Calculations on the aqueous cleavage of the Si-O bond of SiF3-OSi(OH)3 (a cluster model of SiO2) by HO2⁻ (keeping its O-O bond) (3 further explicit waters, etchant at 1 mol/L, associative path) with LC-ωPBE-D3(BJ)/SMD//B3LYP-D4 (remark: this method missed its lab check) yield a G(TS4) − G(separated reactants) at 25 °C (TS4 involving 2 H transfers) of -22.7 kJ mol⁻¹, a free energy of the adduct INT4 relative to the isolated reactants at 25 °C of -23.4 kJ mol⁻¹, a Gibbs free energy of the fifth intermediate (adduct) relative to the separated reactants at 25 °C of -32.0 kJ mol⁻¹, a ΔG‡ of the Si-O bond-breaking transition state TS6 with respect to the separated reactants at 25 °C of -22.5 kJ mol⁻¹ and a G(product complex) − G(separated reactants) at 25 °C of -54.5 kJ mol⁻¹.
Calculations on the aqueous cleavage of the Si-N bond of SiH2(NH2)-NHSiH3 (a cluster model of hydrogen-rich nitride or polysilazane) by HF2⁻ (3 further explicit waters, etchant at 1 mol/L, associative path) with PBE0-D3(BJ)/SMD//B3LYP-D4 (remark: this method missed its lab check; no saddle was found, so a constrained structure stands in for it) yield a Gibbs free energy change at 25 °C on going from the separated reactants to transition state 4 (breaking of the Si-N bond) of 4.5 kJ mol⁻¹.
With LC-ωPBE-D3(BJ)/SMD//B3LYP-D4, we obtain for the aqueous cleavage of the Si-F bond of SiF3-F by HO2⁻ (keeping its O-O bond) (3 further explicit waters, etchant at 1 mol/L, associative path) (remark: this method missed its lab check) a Gibbs energy of the fourth transition state relative to the separated reactants (Si-F breaks and 3 H transfers, 25 °C) of -35.4 kJ/mol and a G(product complex) − G(separated reactants) at 25 °C of -65.3 kJ mol⁻¹.
Calculations on the aqueous cleavage of the Si-O bond of Si(NH2)2(OH)-OSiH3 (a cluster model of silicon oxynitride) by acid hydrolysis with H3O⁺ (3 further explicit waters, etchant at 1 mol/L, associative path) with ωB97M-V/C-PCM//B3LYP-D4 (remark: this method missed its lab check) yield a Gibbs free energy of TS4 (Si–O bond formation) relative to the separated reactants at 25 °C of -33.1 kJ mol⁻¹, a free energy of the adduct INT4 relative to the isolated reactants at 25 °C of -43.8 kJ mol⁻¹, a ΔG(TS5) vs. separated reactants (3 H transfers, 25 °C) of -6.7 kJ mol⁻¹, a Gibbs free energy of the fifth intermediate (adduct) relative to the separated reactants at 25 °C of -25.3 kJ mol⁻¹, a ΔG‡ of the Si-O bond-breaking transition state TS6 with respect to the separated reactants at 25 °C of -18.4 kJ mol⁻¹ and a G(product complex) − G(separated reactants) at 25 °C of -60.3 kJ mol⁻¹.
Calculations on Si-H bond cleavage in Si(GeH₃)F₂-H (a cluster model of SiGe) by F⁻ in aqueous solution (3 further explicit waters, etchant at 1 mol/L, associative path) with ωB97M-V/C-PCM//B3LYP-D4 (remark: this method missed its lab check) yield a Gibbs energy of the fourth transition state relative to the separated reactants (Si-H breaks and 3 H transfers, 25 °C) of 61.0 kJ/mol and a G(product complex) − G(separated reactants) at 25 °C of -116.7 kJ mol⁻¹.
Calculations on the H₃PO₄-assisted Si-N hydrolysis step in aqueous etching of SiCN (modeled by the Si(NH₂)₃-NHSi(CH₃)₃ cluster) (3 further explicit waters, etchant at 1 mol/L, associative path) with PBE0-D3(BJ)/SMD//B3LYP-D4 (remark: this method missed its lab check) yield a Gibbs free energy of TS4 (Si–O bond formation) relative to the separated reactants at 25 °C of -27.3 kJ mol⁻¹, a free energy of the adduct INT4 relative to the isolated reactants at 25 °C of -60.0 kJ mol⁻¹, a Gibbs free energy of the fifth intermediate (adduct) relative to the separated reactants at 25 °C of -76.8 kJ mol⁻¹, a Gibbs energy of the sixth transition state relative to the separated reactants (H transfer, 25 °C) of -75.6 kJ/mol, a G(Int6, adduct) − G(separated reactants) at 25 °C of -99.5 kJ mol⁻¹ and a Gibbs energy of the seventh transition state relative to the separated reactants (Si-N breaks, 25 °C) of -46.7 kJ/mol.
Calculations on Si-N bond breaking by H2O (H₃PO₄-assisted, aqueous, Si3N4 cluster model Si(NHSiH₃)₂F-NHSiH₃) (3 further explicit waters, etchant at 1 mol/L, associative path) with ωB97M-V/SMD//B3LYP-D4 (remark: this method missed its lab check) yield a Gibbs free energy of TS4 (Si–O bond formation) relative to the separated reactants at 25 °C of 31.4 kJ mol⁻¹, a free energy of the adduct INT4 relative to the isolated reactants at 25 °C of 7.5 kJ mol⁻¹, a Gibbs energy change from the isolated reactants to the fifth transition state (H transfer) at 25 °C of 9.8 kJ mol⁻¹, a Gibbs free energy of the fifth intermediate (adduct) relative to the separated reactants at 25 °C of -8.2 kJ mol⁻¹, a Gibbs energy of the sixth transition state relative to the separated reactants (Si-O breaks and H transfer, 25 °C) of 37.4 kJ/mol and a G(Int6, adduct) − G(separated reactants) at 25 °C of 13.3 kJ mol⁻¹.
Calculations on the aqueous cleavage of the Si-Si bond of SiH(NH2)2-SiH3 (a cluster model of silicon-rich nitride) by HF2⁻ (3 further explicit waters, etchant at 1 mol/L, associative path) with ωB97M-V/SMD//B3LYP-D4 (remark: this method missed its lab check) yield a ΔG(TS4) vs. separated reactants (H transfer, 25 °C) of -5.2 kJ mol⁻¹ and a G(product complex) − G(separated reactants) at 25 °C of -136.0 kJ mol⁻¹.
Calculations on Si-N bond breaking by H2O (H₃PO₄-assisted, aqueous, Si3N4 cluster model Si(NH₂)₃-NHSi(NH₂)₃) (3 further explicit waters, etchant at 1 mol/L, associative path) with ωB97M-V/C-PCM//B3LYP-D4 (remark: this method missed its lab check) yield a Gibbs free energy change at 25 °C on going from the separated reactants to transition state 4 (breaking of the Si-N bond) of -25.4 kJ mol⁻¹ and a G(product complex) − G(separated reactants) at 25 °C of -88.1 kJ mol⁻¹.
Calculations on the aqueous reaction of water with Si(NH₂)₃-N(SiH₃)₂ (a model cluster for silicon nitride) that breaks the Si–N bond with the help of H₂PO₄⁻ (3 further explicit waters, etchant at 1 mol/L, associative path) with ωB97M-V/C-PCM//B3LYP-D4 (remark: this method missed its lab check) yield a Gibbs free energy change at 25 °C on going from the separated reactants to transition state 4 (breaking of the Si-N bond) of 38.6 kJ mol⁻¹ and a G(product complex) − G(separated reactants) at 25 °C of -41.0 kJ mol⁻¹.
Calculations on H₃O⁺-mediated hydrolysis of the Si–O bond of the SiO_xN_y model cluster Si(NHSiH₃)(OSiH₃)(OH)-OSiH₃ in water (3 further explicit waters, etchant at 1 mol/L, associative path) with r2SCAN-D4/SMD//B3LYP-D4 (remark: this method missed its lab check) yield a Gibbs free energy change at 25 °C on going from the separated reactants to transition state 4 (breaking of the Si-O bond) of 59.8 kJ mol⁻¹ and a G(product complex) − G(separated reactants) at 25 °C of 43.1 kJ mol⁻¹.
With LC-ωPBE-D3(BJ)/SMD//B3LYP-D4, we obtain for Si-N bond breaking by H2O (H₂SO₄-assisted, aqueous, Si3N4 cluster model Si(NH₂)₃-NH₂) (3 further explicit waters, etchant at 1 mol/L, its parts already together, associative path) (remark: this method missed its lab check) a Gibbs free energy change at 25 °C on going from the separated reactants to transition state 4 (breaking of the Si-N bond) of -81.1 kJ mol⁻¹ and a G(product complex) − G(separated reactants) at 25 °C of -186.8 kJ mol⁻¹.